First-principles data

crystal  symmetry  case  theory  density of states N(E) averaged over approximately EF ± 0.4 eV [states/eV per atom]
Rh2ZnSn4  R-3m  point defect Sn_i⁰, 28-atom supercell  HSE06 hybrid DFT  0.323